When one Ne atom in glassy Zr₂Al₂O₇ (at one cell's bottleneck, in a ring of 4 Al, 2 Zr and 6 O atoms, centred 1.69 Å from the nearest atom of the undisturbed glass, closest contact Ne to O 2.23 Å) is calculated with PBE0-D3(BJ) on r2SCAN+rVV10 geometries (remark: not checked against measurements; a learned potential made the glass; bonds of the glass change), the barrier to permeation (highest point of the easiest path through the glass, relative to the free gas) is 2.53 eV and the barrier to diffusion (highest point of the easiest path through the glass, relative to the lowest site) is 1.69 eV. When one triplet O2 molecule in glassy Ta₂O₅ (at the limiting aperture of a single model cell, centered 2.19 Å from the closest atom of the undeformed glass, with a nearest contact of 2.29 Å from diffusant O to network O) is calculated with PBE0-D3(BJ) on r2SCAN+rVV10 geometries (remark: not checked against measurements; a learned potential made the glass; bonds of the glass change; the search can miss sites where the gas takes an electron or reacts; the gas only turns or shifts at the saddle; the top is approximate, as no saddle converged), the barrier to permeation (highest point of the easiest path through the glass, relative to the free gas) is 2.32 eV and the barrier to diffusion (highest point of the easiest path through the glass, relative to the lowest site) is 2.09 eV. When one Kr atom in glassy HfAl₂O₅ (at one cell's bottleneck, in a ring of 5 Al and 5 O atoms, centred 1.17 Å from the nearest atom of the undisturbed glass, closest contact Kr to Al 2.48 Å) is calculated with r2SCAN+rVV10 (remark: not checked against measurements; a learned potential made the glass; bonds of the glass change; a lower path may be missing), the barrier to permeation (highest point of the easiest path through the glass, relative to the free gas) is 5.99 eV, the barrier to diffusion (highest point of the easiest path through the glass, relative to the lowest site) is 4.37 eV and the zero-point correction to the barrier to permeation is 0.03 eV. When one H2O molecule in amorphous GeSe2 (at one cell's bottleneck, centred 1.84 Å from the nearest atom of the undisturbed glass, closest contact H to Se 2.30 Å) is calculated with r2SCAN on r2SCAN+rVV10 geometries (remark: not checked against measurements; a learned potential made the glass; a lower path may be missing), the barrier to permeation (highest point of the easiest path through the glass, relative to the free gas) is 0.19 eV and the barrier to diffusion (highest point of the easiest path through the glass, relative to the lowest site) is 0.56 eV. We ran r2SCAN+rVV10 on one NH3 molecule in amorphous SiO_x network with stoichiometry x = 1.75 (represented by Si₄₀O₇₀) (at one cell's bottleneck, in a ring of 8 Si and 7 O atoms, centred 2.39 Å from the nearest atom of the undisturbed glass, closest contact H to O 1.98 Å) (remark: not checked against measurements; the glass is a bond-switching model) and found that its barrier to permeation (highest point of the easiest path through the glass, relative to the free gas) is 0.23 eV, its barrier to diffusion (highest point of the easiest path through the glass, relative to the lowest site) is 0.88 eV and its zero-point correction to the barrier to permeation is 0.09 eV. When one Kr atom in glassy Y₂Si₂O₇ (at one cell's bottleneck, in a ring of 4 Y, 1 Si and 5 O atoms, centred 1.51 Å from the nearest atom of the undisturbed glass, closest contact Kr to O 2.53 Å) is calculated with PBE0-D3(BJ) on r2SCAN+rVV10 geometries (remark: not checked against measurements; a learned potential made the glass; bonds of the glass change; counted from a lower form of the glass; a lower path may be missing), the barrier to permeation (highest point of the easiest path through the glass, relative to the free gas) is 4.52 eV and the barrier to diffusion (highest point of the easiest path through the glass, relative to the lowest site) is 3.32 eV. We ran r2SCAN on r2SCAN+rVV10 geometries on one He atom in glassy MgSiO₃ (at one cell's bottleneck, in a ring of 3 Mg, 1 Si and 4 O atoms, centred 2.02 Å from the nearest atom of the undisturbed glass, closest contact He to O 2.15 Å) (remark: not checked against measurements; a learned potential made the glass) and found that its barrier to permeation (highest point of the easiest path through the glass, relative to the free gas) is 0.82 eV and its barrier to diffusion (highest point of the easiest path through the glass, relative to the lowest site) is 0.75 eV. We ran r2SCAN on r2SCAN+rVV10 geometries on one CO molecule in glassy GeS₂ (at the migration bottleneck of one glass model, centred 2.52 Å from the nearest atom before gas insertion, tightest contact 2.91 Å from guest C to host S) (remark: not checked against measurements; a learned potential made the glass; one of the path's saddles is unconfirmed, so the barrier may be too low) and found that its barrier to permeation (highest point of the easiest path through the glass, relative to the free gas) is 0.63 eV and its barrier to diffusion (highest point of the easiest path through the glass, relative to the lowest site) is 0.72 eV. When one He atom in B-doped silica glass with B/Si = 4/15 (simulated as Si₃₀B₈O₇₂) (at one cell's bottleneck, in a ring of 8 Si, 2 B and 10 O atoms, centred 1.99 Å from the nearest atom of the undisturbed glass, closest contact He to O 2.23 Å) is calculated with PBE0-D3(BJ) on r2SCAN+rVV10 geometries (remark: not checked against measurements; the glass is a bond-switching model), the barrier to permeation (highest point of the easiest path through the glass, relative to the free gas) is 0.33 eV and the barrier to diffusion (highest point of the easiest path through the glass, relative to the lowest site) is 0.38 eV. When one Ar atom in glassy Y₂O₃ (at one cell's bottleneck, in a ring of 5 Y and 5 O atoms, centred 1.91 Å from the nearest atom of the undisturbed glass, closest contact Ar to O 2.38 Å) is calculated with rev-vdW-DF2 on r2SCAN+rVV10 geometries (remark: not checked against measurements; a learned potential made the glass; bonds of the glass change), the barrier to permeation (highest point of the easiest path through the glass, relative to the free gas) is 3.07 eV and the barrier to diffusion (highest point of the easiest path through the glass, relative to the lowest site) is 2.57 eV. When one triplet O2 molecule in glassy As₂Se₃ (at the migration bottleneck of one glass model, centred 2.51 Å from the nearest atom before gas insertion, tightest contact 2.64 Å from guest O to host As) is calculated with PBE0-D3(BJ) on r2SCAN+rVV10 geometries (remark: not checked against measurements; a learned potential made the glass; the search can miss sites where the gas takes an electron or reacts; what the saddle joins is unconfirmed; the barrier is only a lower bound for its path), the barrier to permeation (highest point of the easiest path through the glass, relative to the free gas) is 0.96 eV and the barrier to diffusion (highest point of the easiest path through the glass, relative to the lowest site) is 0.92 eV. When one Kr atom in amorphous MgAl2O4 (at one cell's bottleneck, in a ring of 4 Al, 2 Mg and 6 O atoms, centred 1.55 Å from the nearest atom of the undisturbed glass, closest contact Kr to Al 2.59 Å) is calculated with r2SCAN+rVV10 (remark: not checked against measurements; a learned potential made the glass; bonds of the glass change; a lower path may be missing), the barrier to permeation (highest point of the easiest path through the glass, relative to the free gas) is 5.22 eV, the barrier to diffusion (highest point of the easiest path through the glass, relative to the lowest site) is 4.24 eV and the zero-point correction to the barrier to permeation is 0.02 eV. We ran r2SCAN+rVV10 on one He atom in glassy Na₂Si₂O₅ (at one cell's bottleneck, in a ring of 4 Na, 1 Si and 5 O atoms, centred 1.21 Å from the nearest atom of the undisturbed glass, closest contact He to Na 1.92 Å) (remark: not checked against measurements; a learned potential made the glass; bonds of the glass change) and found that its barrier to permeation (highest point of the easiest path through the glass, relative to the free gas) is 0.58 eV, its barrier to diffusion (highest point of the easiest path through the glass, relative to the lowest site) is 0.61 eV and its zero-point correction to the barrier to permeation is 0.05 eV. When one He atom in amorphous SnO2 is calculated with r2SCAN+rVV10 (remark: not checked against measurements; a learned potential made the glass), the barrier to permeation (highest point of the easiest path through the glass, relative to the free gas, median over 5 cells) is 1.67 eV, the barrier to permeation with zero-point energy (highest point of the easiest path through the glass, relative to the free gas, median over 5 cells) is 1.75 eV, the barrier to diffusion (highest point of the easiest path through the glass, relative to the lowest site, median over 5 cells) is 1.38 eV and the barrier to diffusion with zero-point energy (highest point of the easiest path through the glass, relative to the lowest site, median over 5 cells) is 1.41 eV. When one He atom in glassy Hf₂Si₂O₅N₂ is calculated with rev-vdW-DF2 on r2SCAN+rVV10 geometries (remark: not checked against measurements; a learned potential made the glass), the barrier to permeation (highest point of the easiest path through the glass, relative to the free gas, median over 5 cells) is 0.92 eV. When one NO molecule in amorphous SiO2 with one OH group to six Si (modelled as Si36O75H6) is calculated with r2SCAN on r2SCAN+rVV10 geometries (remark: not checked against measurements; the glass is a bond-switching model; the search can miss sites where the gas takes an electron or reacts; in some cells the top is approximate, as no saddle converged, or what the saddle joins is unconfirmed), the barrier to permeation (highest point of the easiest path through the glass, relative to the free gas, median over 5 cells) is 0.74 eV and the barrier to diffusion (highest point of the easiest path through the glass, relative to the lowest site, median over 5 cells) is 0.86 eV. We ran rev-vdW-DF2 on r2SCAN+rVV10 geometries on one Ne atom in glassy Ga₂O₃ (at one cell's bottleneck, in a ring of 4 Ga and 4 O atoms, centred 1.59 Å from the nearest atom of the undisturbed glass, closest contact Ne to O 2.20 Å) (remark: not checked against measurements; a learned potential made the glass) and found that its barrier to permeation (highest point of the easiest path through the glass, relative to the free gas) is 2.46 eV and its barrier to diffusion (highest point of the easiest path through the glass, relative to the lowest site) is 2.19 eV. We ran r2SCAN+rVV10 on one Kr atom in glassy La₂Si₂O₇ (remark: not checked against measurements; a learned potential made the glass; in some cells a lower path may be missing, or the top is approximate, as no saddle converged, or what the saddle joins is unconfirmed, or one of the path's saddles is unconfirmed, so the barrier may be too low, or the energy may include a settling of the glass, or the gas only turns or shifts at the saddle) and found that its barrier to permeation (highest point of the easiest path through the glass, relative to the free gas, median over 5 cells) is 3.37 eV and its barrier to permeation with zero-point energy (highest point of the easiest path through the glass, relative to the free gas, median over 5 cells) is 3.38 eV. We ran PBE0-D3(BJ) on r2SCAN+rVV10 geometries on one Kr atom in glassy LaAlO₃ (at the migration bottleneck of one glass model, centred 1.93 Å from the nearest atom before gas insertion, tightest contact 2.66 Å from guest Kr to host O) (remark: not checked against measurements; a learned potential made the glass; bonds of the glass change) and found that its barrier to permeation (highest point of the easiest path through the glass, relative to the free gas) is 3.17 eV and its barrier to diffusion (highest point of the easiest path through the glass, relative to the lowest site) is 2.00 eV. When one H2O molecule in glassy TiSi₂O₆ (at one cell's bottleneck, in a ring of 4 Ti, 5 Si and 9 O atoms, centred 1.92 Å from the nearest atom of the undisturbed glass, closest contact H to O 2.21 Å) is calculated with r2SCAN on r2SCAN+rVV10 geometries (remark: not checked against measurements; a learned potential made the glass; a lower path may be missing), the barrier to permeation (highest point of the easiest path through the glass, relative to the free gas) is 0.13 eV and the barrier to diffusion (highest point of the easiest path through the glass, relative to the lowest site) is 1.34 eV. We ran rev-vdW-DF2 on r2SCAN+rVV10 geometries on one Kr atom in glassy InGaZnO₄ (at the migration bottleneck of one glass model, centred 0.84 Å from the nearest atom before gas insertion, tightest contact 2.53 Å from guest Kr to host Zn) (remark: not checked against measurements; a learned potential made the glass; bonds of the glass change; the gas only turns or shifts at the saddle; one of the path's saddles is unconfirmed, so the barrier may be too low; a lower path may be missing) and found that its barrier to permeation (highest point of the easiest path through the glass, relative to the free gas) is 5.22 eV and its barrier to diffusion (highest point of the easiest path through the glass, relative to the lowest site) is 2.76 eV. We ran r2SCAN on r2SCAN+rVV10 geometries on one HF molecule in amorphous SiO_x network with stoichiometry x = 1.5 (represented by Si₄₄O₆₆) (at one cell's bottleneck, in a ring of 8 Si and 7 O atoms, centred 1.81 Å from the nearest atom of the undisturbed glass, closest contact H to O 1.68 Å) (remark: not checked against measurements; the glass is a bond-switching model) and found that its barrier to permeation (highest point of the easiest path through the glass, relative to the free gas) is 0.60 eV and its barrier to diffusion (highest point of the easiest path through the glass, relative to the lowest site) is 1.05 eV. We ran r2SCAN+rVV10 on one Ne atom in hydrogenated amorphous silicon carbonitride (SiCN:H) with 21% H (modelled as Si46N32C26H28) (at one cell's bottleneck, in a ring of 10 Si, 7 C and 3 N atoms, centred 1.83 Å from the nearest atom of the undisturbed glass, closest contact Ne to H 1.97 Å) (remark: not checked against measurements; the glass is a bond-switching model) and found that its barrier to permeation (highest point of the easiest path through the glass, relative to the free gas) is 0.24 eV, its barrier to diffusion (highest point of the easiest path through the glass, relative to the lowest site) is 0.39 eV and its zero-point correction to the barrier to permeation is 0.02 eV. When one NO molecule in porous OSG (SiCOH) network of composition Si₂₇C₁₈O₄₅H₅₄ with three Si atoms for every two methyl groups (at the migration bottleneck of one glass model, centred 3.03 Å from the nearest atom before gas insertion, tightest contact 2.99 Å from guest O to host H) is calculated with PBE0-D3(BJ) on r2SCAN+rVV10 geometries (remark: not checked against measurements; the glass is a bond-switching model; the search can miss sites where the gas takes an electron or reacts; a lower path may be missing; the top is approximate, as no saddle converged), the barrier to permeation (highest point of the easiest path through the glass, relative to the free gas) is -0.11 eV and the barrier to diffusion (highest point of the easiest path through the glass, relative to the lowest site) is 0.09 eV.